Calculations on monoclinic ordered WTiSe<sub>0.5</sub>S<sub>0.5</sub>Te<sub>3</sub> (space group No. 6) with MS2 yield an average DOS within approximately ±0.4 eV of the Fermi level of 0.377 states/eV per atom. Calculations on MnB4 (space group Immm) (spins alternating (001) planes) with DFT (PBE) (remark: doubtful: it includes the strain energy of another functional's geometry) yield a ΔE vs. FM start of -9.24 meV per Mn atom. With PBE0@PBE, we obtain for GaIn4P5 (space group Imm2) (at 0.5 GPa) a calculated direct gap E<sub>g</sub>,dir of 2.172 eV. In the lab, Ga0.2In0.8P (alloy, F-43m) at ambient pressure shows a band gap of 1.54 eV (single crystal, 300 K, direct, absorption). Calculations on rhombohedral W<sub>3</sub>Ta<sub>4</sub>ZrC<sub>8</sub> (space group No. 160) (biaxial ε<sub>∥</sub> = -2.4%, (0001) plane) with PET-MAD-S 1.6 (machine-learned potential) yield an E(ε) − E(0) of 17.71 meV atom⁻¹ and a half-trace of the in-plane stress tensor (compression negative) of -9.765 GPa. With DFT (PBE), we obtain for cubic FeCa<sub>2</sub>I<sub>6</sub> (space group No. 225) (remark: doubtful) an average DOS within approximately ±0.2 eV of the Fermi level of 0.149 states/eV per atom. With HSEsol, we obtain for Ta2NbVO10 (space group Pm) (+1.5% uniaxial strain along [001], other dimensions held) a calculated direct gap E<sub>g</sub>,dir of 3.053 eV. With rev-vdW-DF2, we obtain for trigonal WSnSeTe<sub>3</sub> (space group No. 156) (at a pressure of 3 GPa) a mean atomic volume of 25.4 Å^3/atom. With DFT-LDA, we obtain for orthorhombic Zr<sub>2</sub>HfO<sub>6</sub> (space group No. 71) an E<sub>f</sub> of -3.90 eV per atom. Calculations on cubic NdTe (space group No. 225) with HSE06 hybrid DFT yield a maximum local spin moment of 3.019 μB. In the lab, NdTe (Fm-3m) shows an ordered moment of 1.1 μB (cubic, for Nd, 4.2 K). Calculations on NbCrN (space group P4/nmm) (-1.5% biaxial strain in the (001) plane) with DFT (PBE) yield a calculated E<sub>gap</sub> of 0.00 eV. With MACE-MPA-0 (machine-learned potential), we obtain for trigonal Y<sub>2</sub>LaN<sub>3</sub> (space group No. 164) a minimum optical phonon frequency ω<sub>min</sub> at the Γ point (imaginary modes negative) of 53.04 cm-1. Calculations on Nb2WHfO8 (space group C2/m) (on the lattice of Nb2WVO8) with HSE06 hybrid DFT yield a calculated E<sub>gap</sub> of 0.00 eV. With r2SCAN meta-GGA, we obtain for GaAl2N3 (space group C222) (+3% biaxial strain in the (100) plane, other dimensions held) an electron effective mass of 0.25 m0. With GFN1-xTB (tight binding), we obtain for monoclinic Al<sub>3</sub>Ga<sub>2</sub>InP<sub>6</sub> (space group No. 8) a mean atomic volume of 22.4 Å^3/atom. Calculations on trigonal ordered WS<sub>0.25</sub>Se<sub>1.75</sub> (space group No. 156) with PBE+D3(BJ) yield a directionally averaged hole effective mass (harmonic mean) of 0.954 m0. With SevenNet-l3i5 (machine-learned potential), we obtain for MoMn3O8 (space group P2/m) (+1% biaxial strain in the (001) plane) a mean atomic volume of 10.7 Å^3/atom.